First-principles data

At the hybrid DFT (HSE06) level, a Sr_C center in 4H-silicon carbide (Wyckoff 2a site, 4-fold coordinated by Si, mean neighbour distance 1.89 Å) shows a dNN(Sr–Si) at q = +4 of 2.54 angstrom, a distance of the Sr atom from the lattice site, charge +4 of 0.91 angstrom, a dNN(Sr–Si) at q = +3 of 2.54 angstrom, a distance of the Sr atom from the lattice site, charge +3 of 0.92 angstrom, a dNN(Sr–Si) at q = +2 of 2.53 angstrom and a distance of the Sr atom from the lattice site, charge +2 of 0.93 angstrom.